{"formula": "β-Si3N4", "sg": "#176", "case": "Sb_{Si} defect, spin magnetic moments of 1 and 0 μB in charge states -2 and -3, respectively", "xc": "HISS", "remark": "it has rearranged away from the named sites; such values missed their lab check", "vertical photoionization energy for electron emission from charge state -3 [eV]": 2.42, "vertical photoluminescence energy for hole capture at charge -3 [eV]": 4.20}
{"formula": "quartz (SiO2)", "sg": "#154", "case": "Os_{Si} defect, net spin moment: 3 μB for charge -1, 2 μB for charge -2, metastable defect configuration for charge -2", "xc": "HSE06", "remark": "such energies were too low in their lab check", "vertical photoionization energy for electron emission from charge state -2 [eV]": 1.69, "vertical photoluminescence energy for hole capture at charge -2 [eV]": 6.13}
{"formula": "monoclinic HfO2", "case": "Mo_{i} defect, spin magnetic moments of 1 and 0 μB in charge states -3 and -4, respectively", "xc": "HSE06", "remark": "one charge is never the lowest (negative U); such energies were too low in their lab check", "vertical photoionization energy for electron emission from charge state -4 [eV]": 1.10}